{"compound": "(101) surface of α-cristobalite SiO₂ with 4.9 Q³ silanols/nm²", "system": "those unreacted O-H bonds that were held in place (3 per cell) around the step O-H* + HfCl4 → O-HfCl3* + HCl, 1.6 nm² surface cell", "method": "finite-field PBEsol", "remark": "not checked against measurements; each bond is taken as a local mode", "total IR absorption intensity of these bonds' stretches in the step's initial state (E-field along the surface normal) [km/mol]": 23}
{"compound": "hydroxylated monoclinic HfO2(001), with 7.6 bridging OH per nm²", "system": "those unreacted O-H bonds that were held in place (1 per cell) around the step O-H* + HfCl4 → O-HfCl3* + HCl, 1.1 nm² cell", "method": "finite-field PBEsol", "remark": "not checked against measurements; the product may have lower forms; each bond is taken as a local mode", "total IR intensity of their stretching modes after the reaction step (electric field normal to the surface) [km/mol]": 1}